First-principles data

CaLi₄MgSi₂ in R3m
functional: GGA-PBEsol
remark: without LO-TO splitting
top zone-centre optical mode: 402 cm⁻¹

C₂NTi₃ in Immm
functional: GGA-PBEsol
mean density of states in a window of roughly ±0.4 eV centred on EF: 0.254 states/eV per atom
Drude plasma energy ħω_p averaged over directions: 5.343 eV
ρ × λ (directional average): 10.99 10⁻¹⁶ Ω m²
enthalpy of mixing ΔH_mix from the Fm-3m end members TiN and TiC: -34.66 meV/atom

Cd₃Hg₂Se₂Te₃ in R3m, P substituting for Te (P_Te) (next to 3 Cd and 1 Hg), 11.1% P doping
functional: GGA-PBEsol
calculated energy separation between the highest filled and lowest empty states: 0.000 eV

GeSb₂Se₂Te₂ in R3m, nanosheet, 1L
functional: r²SCAN+rVV10
calculated minimum direct energy gap: 0.437 eV

Hg₂Te₃Zn in Imm2
functional: GGA-PBE
remark: doubtful
modulus of rigidity (Hill average): 14.74 GPa
Hill Young's modulus EH: 38.99 GPa
Poisson's ratio (Voigt–Reuss–Hill average): 0.323

AlAsBiIn in R3m, Ge substituting for As (Ge_As), substituted fraction x = 1/7
functional: PET-OMat-S (machine-learned potential)
substitution energy E_sub: 0.92 eV

Nb₂O₈W in Cmmm
functional: GGA-PBE
electron effective mass: 0.37 m_e

Al₂N₅Sc₃ in C2/m
functional: SevenNet-0+D3(BJ) (machine-learned potential)
bulk modulus B0: 271 GPa

AlCu₃In₂O₆ (010) surface in C2/m, slab thickness = 9.6 Å
functional: LDA
VBM depth below vacuum: 4.66 eV

AlBN₂ (11-20) surface in P3m1, slab thickness = 8.6 Å
functional: GGA-PBEsol
calculated energy band gap: 2.71 eV

B₄N₃P (010) surface in Cm, slab thickness = 6.8 Å
functional: GGA-PBEsol
electron affinity (EA): 3.62 eV

SnIn in C2/m, (010) surface, 11.8 Å film
functional: PBEsol+SOC
remark: doubtful
mean density of states in a window of roughly ±0.2 eV centred on EF: 0.453 states/eV per atom